Computed values

- a vacancy of Ta in amorphous Ta4N, mean over sites: DFT (r2SCAN) (remark: not checked against measurements; a learned potential made the glass; sites were chosen for an easy hop of the host's atom) vacancy-mediated migration barrier of an adjacent Ta atom into the empty site 0.78 eV
- missing Ta atom in amorphous Ta4N5, mean value over the sites sampled: RPBE on r²SCAN geometries (remark: not checked against measurements; a learned potential made the glass; sites were chosen for an easy hop of the host's atom) vacancy-mediated migration barrier of an adjacent Ta atom into the empty site 0.95 eV
- missing Ta atom in amorphous Ru50Ta50, mean value over the sites sampled: PBEsol on r²SCAN geometries (remark: not checked against measurements; a learned potential made the glass; only 2 sites gave a value; sites were chosen for an easy hop of the host's atom) vacancy-mediated migration barrier of an adjacent Ta atom into the empty site 0.74 eV
- missing Ta atom in amorphous TaN, mean value over the sites sampled: RPBE on r²SCAN geometries (remark: not checked against measurements; a learned potential made the glass; sites were chosen for an easy hop of the host's atom) vacancy-mediated migration barrier of an adjacent Ta atom into the empty site 1.51 eV
- a vacancy of Ta in amorphous TaC, mean over sites: RPBE on r²SCAN geometries (remark: not checked against measurements; a learned potential made the glass; sites were chosen for an easy hop of the host's atom) vacancy-mediated migration barrier of an adjacent Ta atom into the empty site 1.38 eV